Formula & Case & Theory & Remark & ⁹¹Zr quadrupole coupling constant C_Q [MHz] & η & Voronoi spin population of the atom [electrons] & s-projected spin magnetization within the atom's PAW sphere [electrons] & Atomic d spin population ρ_d (PAW sphere) [electrons] \\
\hline
baddeleyite (zirconium oxide) & Hf substituting for Zr next to the O self-interstitial, charge -1, spin 1/2, about C1 symmetry, nucleus: Zr with 8 O at 2.06 to 2.37 Å, 2.35 Å from the atom with the most spin & HSE06 & this charge is never the stable one & -33.6 & 0.81 & -0.005 & -0.001 & -0.004 \\